Crystal & System & Functional & Remark & Result \\
\hline
HCl adsorbed on the silicon-terminated (112) face of tetragonal MoSi$_2$ already covered with 3.2 chlorine atoms per square nanometer & 1.24 nm² surface supercell & RPBE//rev-vdW-DF2 & the same calculation in rev-vdW-DF2 missed its lab check on clean surfaces & adsorbate binding energy (negative = attractive) -0.03 eV; ΔΔE_ads vs. clean surface (positive = weaker binding) -0.04 eV \\
Al(N(CH$_3$)$_2$)2Br on Al-terminated γ-TiAl(110) & - & RPBE//rev-vdW-DF2 & the same calculation in rev-vdW-DF2 missed its lab check & adsorbate binding energy (negative = attractive) -1.40 eV; formation energy referenced to solid Al and gas-phase HBr, CH$_4$, NH$_3$ and H$_2$ 1.80 eV \\
H2O adsorbed on amorphous SiO2 with 2.1 OSiMe3 and 2.1 OH per nm² & coverage 0.69 per nm², intact & ωB97M-V//r2SCAN+rVV10 & not checked against measurements; distant slab atoms move, so it may depend on the cell's size; one small patch, and a learned potential made the glass; the surface is metastable, as it has a lower form & electronic adsorption energy ΔE$_{ads}$, exothermic negative -0.60 eV \\
NO on 2×1-reconstructed Si$_{0.5}$Ge$_{0.5}$(100) with both atoms of each dimer capped by one H & molecularly adsorbed at 0.82 per nm² & rev-vdW-DF2//r2SCAN+rVV10 & not checked against measurements; one random arrangement of the alloy; at best metastable, as a reacted form is lower in r2SCAN+rVV10 & electronic adsorption energy ΔE$_{ads}$, exothermic negative -0.24 eV \\